Calculated properties

Zr2TiNi3PdAs4 [#6] / r2SCAN / electrons per atom (filled shells, Pd 4d): 9.1 / band centre from the Fermi level (filled shells, Pd 4d): -4.01 eV / electrons per atom (filled shells, As 4s): 1.6 / band centre from the Fermi level (filled shells, As 4s): -12.22 eV / electrons per atom (filled shells, As 4p): 3.8 / band centre from the Fermi level (filled shells, As 4p): -4.38 eV
La2Ir3PdGa4 [P-4m2] / r2SCAN / nearest neighbours (Ir–Ga): 2.51 Å / nearest neighbours (Pd–Ga): 2.51 Å / nearest neighbours (La–Ir): 3.27 Å
BaAg2SiSe2S2 [#5] / r²SCAN+rVV10 / hole mass (at 13° from the normal to the bc plane): 0.71 m_e / hole mass (across that direction): 0.42 m_e
SrFeSn(PO4)3 [R-3] / r²SCAN+U shifted to the HSE06 gap / onset of direct absorption at 1 per μm: 4.32 eV / calculated onset above band gap: 0.02 eV / onset of direct absorption at 10 per μm: 4.57 eV / direct absorption at 589 nm: 0.00 per μm / efficiency of an ideal solar cell 0.5 μm thick by direct absorption: 0.0 %
KAgCl2 [#63] / r²SCAN+rVV10 / electron mass (along a): 0.41 m_e / electron mass (along c): 0.44 m_e / electron mass (along b): 0.47 m_e
LaTaON2 [#1] / r2SCAN / cohesive energy with spin-orbit coupling: 7.00 eV/atom
LiIr [#187] / r2SCAN / states at the Fermi level per eV per atom of its element (Ir 5d): 0.97
TlCO3 [R-3] / HSE06 / calculated least direct gap: 3.86 eV / calculated band gap with spin-orbit coupling: 3.03 eV / calculated least direct gap with spin-orbit coupling: 3.87 eV